DFT results

Compound	Space group	System	Method	Remark	Result
SnSi5Ge6	P3m1	Sn-site In, 1 of 4 replaced	GGA-PBEsol	doubtful: the moment doesn't fit the electron count, so bands are partly filled on this k-mesh	total spin magnetic moment of the cell 0.553 Bohr magnetons; maximum local spin moment 0.040 Bohr magnetons
Ga2AlP2As	P3m1	Al-site Mg, 1 of 4 replaced	GGA-PBEsol	doubtful: the moment doesn't fit the electron count, so bands are partly filled on this k-mesh	total spin magnetic moment of the cell 0.542 Bohr magnetons; maximum local spin moment 0.067 Bohr magnetons
GaIn3N4	P-43m	neutral Ga-site vacancy, 32-site supercell	GGA-PBEsol	-	total spin magnetic moment of the cell 3.001 Bohr magnetons; maximum local spin moment 0.665 Bohr magnetons
GaAlPAs	Pmm2	neutral As vacancy, 32-atom cell	r²SCAN	-	total spin magnetic moment of the cell 0.988 Bohr magnetons; maximum local spin moment 0.081 Bohr magnetons
Cu2InAlO4	R-3m	Hg substituting for In, 1 in 4	RPBE	doubtful: a missing or small moment may come from starting with too little spin, or none	total spin magnetic moment of the cell 0.000 Bohr magnetons; maximum local spin moment 0.000 Bohr magnetons
NaH	I4/mmm	neutral Na-site vacancy, biaxially strained by +0.5% in the (001) plane, cell of 32 atoms	r²SCAN+rVV10	-	total spin magnetic moment of the cell 1 Bohr magnetons; maximum local spin moment 0.044 Bohr magnetons
CdP2	Pna2_1	neutral native P interstitial, 24-site supercell	r²SCAN	doubtful	total spin magnetic moment of the cell 0.333 Bohr magnetons; maximum local spin moment 0.070 Bohr magnetons
Na2NiO2	C2/m	Ni-site Au, 1 of 7 replaced	r²SCAN+rVV10	-	total spin magnetic moment of the cell 1 Bohr magnetons; maximum local spin moment 0.414 Bohr magnetons
GaIn3PAs3	Amm2	neutral native As interstitial, 32-site supercell	GGA-PBE	doubtful	total spin magnetic moment of the cell 0.258 Bohr magnetons; maximum local spin moment 0.054 Bohr magnetons
K2PtCl4	P4/mmm	Cl-site Se, 1 of 16 replaced	vdW-DF	-	total spin magnetic moment of the cell 1 Bohr magnetons; maximum local spin moment 0.596 Bohr magnetons
dolomite CaMgC2O6	R-3	Al substituting for C, 1 in 8	GGA-PBEsol	-	total spin magnetic moment of the cell 1 Bohr magnetons; maximum local spin moment 0.236 Bohr magnetons
moissanite-6H (SiC)	-	Si-site Sb (site 1 of 3), 16.7% Sb-doped	GGA-PBEsol	-	total spin magnetic moment of the cell 1 Bohr magnetons; maximum local spin moment 0.749 Bohr magnetons
TiPBr	P3m1	neutral Ti on the P site, 27-site supercell	PBE+D3(BJ)	doubtful	total spin magnetic moment of the cell 0.406 Bohr magnetons; maximum local spin moment 0.100 Bohr magnetons
shandite Ni3Pb2S2	-	Pb-site Sn (site 2 of 2), -1.5% biaxial strain in the (0001) plane, 1/8 doping	rSCAN	doubtful: the moment doesn't fit the electron count, so bands are partly filled on this k-mesh	total spin magnetic moment of the cell 1.015 Bohr magnetons; maximum local spin moment 0.082 Bohr magnetons
IrCo2NiAl4	P4/mmm	Ni-site Zn, 1 of 4 replaced	LDA	doubtful	total spin magnetic moment of the cell 0.001 Bohr magnetons
Ge2Si3O10	C2	Ge-site Al, 1 of 4 replaced	GGA-PBE	-	total spin magnetic moment of the cell 0.995 Bohr magnetons; maximum local spin moment 0.158 Bohr magnetons